First-principles data

Calculations on the Y-N pair (Y_Al–N_O) in alpha-aluminum(III) oxide (R-3c, no. 167) (charge +1, atom: Y with 9 O at 2.08 to 3.07 Å and 1 N at 2.19 Å, part of the defect) with HSE06 ΔSCF on r²SCAN geometries (remark: such values missed their lab check, which had only other elements) yield a core-level Y 3d binding-energy shift (relative to Y on Al's site at charge 0) of 0.89 eV.
With PBEsol ΔSCF on r²SCAN geometries, we obtain for the vacancy-Al pair (V_O–Al_Y) in cubic yttrium sesquioxide (charge -2, on the Y site with 6 O at 2.25 to 2.33 Å, atom: Y with 5 O at 2.24 to 2.44 Å, 2.2 Å from the defect) (remark: such values missed their lab check, which had only other elements) a core-level Y 3d binding-energy shift (relative to the same site in the perfect crystal) of -1.24 eV and a core-level Y 3d binding-energy shift (relative to the mean over Y's sites in the perfect crystal) of -1.26 eV.